Compound  Symmetry  System  Method  Calculated energy band gap [eV]  experimental value
ordered GaP0.5As0.5  No. 8  uniaxially strained by -1.5% along [100]  rSCAN  1.27  unstrained GaP0.5As0.5 (alloy, F-43m): band gap 2.05 eV